Compound & Space group & System & Theory & Remark & Result \\
\hline
near-interface Ge vacancy in Al₂O₃/Ge(001) & - & site coordinated to 4 Ge in the Ge layer, 4.7 Å below its upper (001) interface with Al₂O₃ (interface 1) & HSE & one site in one model & total spin moment in charge state -3 1 μ_B; shortest Ge–Ge internuclear distance across the vacancy with defect charge q = -3 3.07 Å; largest atomic Hirshfeld spin population, on Ge, charge state -3 0.18 μ_B \\
c-In₂O₃ & - & N incorporated on the O sublattice adjacent to a vacant In site (N_{O}–Va_{In}), In site type: 6 × O at mean 2.19 Å, spin polarization 0 μB at q = +2 and 1 μB at q = +1 & DD-r²SCAN & it has rearranged away from the named sites; one charge is never the lowest (negative U); the host also self-traps holes; such values missed their lab check & photon energy of vertical emission on hole capture at charge +1, if radiative 1.10 eV \\
splitting of surface-bound PF into adsorbed fluorine and phosphorus atoms on Pt(111) & - & - & optB88-vdW//rev-vdW-DF2 & not checked against measurements & reaction energy with each species adsorbed separately 1.11 eV \\
perovskite BaZrO₃ with 1 Ba replaced by Mg in a supercell of 8 formula units & - & stress-free, space group Amm2, pseudocubic axes a ≤ b ≤ c & DFT-LDA & the same calculation in PBEsol on the r2SCAN+rVV10 structure missed its lab check & electronic contribution to the permittivity along a 4.83; bb component of the electronic dielectric tensor 4.82; clamped-ion dielectric constant in the c direction 4.82 \\
w-AlN & - & Ge incorporated on the Al sublattice adjacent to Ti incorporated on the Al sublattice (Ge_{Al}–Ti_{Al}), charge state -2 & r²SCAN & - & q_Bader(N) for one atom 2.0 Å from the defect center -2.16 e; q_Bader(N) for one atom 2.2 Å from the defect center -2.22 e; 2-atom average of the N net atomic charge (Bader) at 2.6 Å from the defect center -2.31 e; 2-atom average of the Al net atomic charge (Bader) at 2.7 Å from the defect center 2.41 e; 2-atom average of the Al net atomic charge (Bader) at 2.9 Å from the defect center 2.41 e; 2-atom average of the N net atomic charge (Bader) at 3.0 Å from the defect center -2.22 e \\
lone Cr adatom at a square-microfaceted A step on Ru(0001) & - & - & transition-state theory on PBEsol & the same calculation in r2SCAN+rVV10 missed its lab check on barriers; functionals disagree on its spin & hopping rate per path for step descent at 25 °C 110 s⁻¹; hopping rate per path for step descent at 100 °C 18000 s⁻¹; hopping rate per path for step descent at 250 °C 5.7e+06 s⁻¹; hopping rate per path for step descent at 400 °C 1.4e+08 s⁻¹ \\
gaseous SiCl3(OtBu) & - & name: (tert-butoxy)trichlorosilane & G0W0@ωB97X-D3(BJ)//ωB97X-D3(BJ) & not checked against measurements & binding energy of occupied level 17, counted from the highest, with levels of like energy grouped 22.9 eV; binding energy of occupied level 18, counted from the highest, with levels of like energy grouped 25.4 eV; binding energy of occupied level 19, counted from the highest, with levels of like energy grouped 25.6 eV; binding energy of occupied level 20, counted from the highest, with levels of like energy grouped 26.3 eV; binding energy of occupied level 21, counted from the highest, with levels of like energy grouped 31.8 eV \\
hexagonal GaN & - & As incorporated on the N sublattice adjacent to Li incorporated on the Ga sublattice (As_{N}–Li_{Ga}), charge +1, spin 1/2, about C1 symmetry, nucleus: Li with 3 N at 1.89 to 2.06 Å, 1 As at 2.32 Å and 3 Ga at 2.41 to 2.58 Å, part of the defect, 2.32 Å from the atom with the most spin & r²SCAN on HSE06 geometries & a lower, rearranged state exists; the sign means little, as η is near 1 & ⁷Li quadrupole coupling constant (QCC) 0.35 MHz \\
Si & Fd3̄m, cubic & Zr interstitial at the perfect screw (0°) dislocation, Burgers vector 1/2⟨110⟩, line along ⟨110⟩, core structure: glide set, reconstructed with a double period, one defect per 15.4 Å of line & r²SCAN & - & dNN(Zr), bulk, q = +1 2.52 Å; Löwdin charge of Zr in the bulk, charge state +1 0.15 e; Hirshfeld moment on the Zr atom in the bulk crystal (q = +1) 0.88 μ_B \\
Mg- and Ta-codoped o-Hf₀.₅Zr₀.₅O₂ (Pca2₁), Mg at 3.12% and Ta at 6.25% of the cation sublattice & - & fully relaxed, one Zr₁₅Hf₁₄Ta₂MgO₆₄ special quasirandom structure (SQS), single-domain, x_1 along the long axis and x_3 along P, with P referenced to fluorite & r²SCAN & not checked against measurements & elastic stiffness constant C11 353 GPa; elastic stiffness constant C22 395 GPa; elastic stiffness constant C33 389 GPa; elastic stiffness constant C23 126 GPa; elastic stiffness constant C13 99 GPa; elastic stiffness constant C12 134 GPa \\
zincite (ZnO) & - & Cu incorporated on the Zn sublattice adjacent to Si incorporated on the Zn sublattice (Cu_{Zn}–Si_{Zn}), charge +2, spin 1/2, about C1 symmetry, nucleus: Si with 4 O at 1.64 to 1.67 Å, part of the defect, 3.54 Å from the atom with the most spin & r²SCAN on HSE06 geometries & the isotropic part lacks core polarization & Fermi-contact hyperfine coupling a for silicon-29 0.52 MHz; anisotropic ²⁹Si hyperfine constant b (A∥ = a + 2b) -0.28 MHz \\
amorphous Ga2O3 & - & O atom (bonded to 3 Ga at 1.82 to 2.09 Å) (the lower in coupling of 2 such), defect-free, quenched sample 6 & r²SCAN with semicore states & such values missed their lab check; a learned potential made the glass & ¹⁷O quadrupole coupling C_Q (eQV_zz/h) 4.41 MHz \\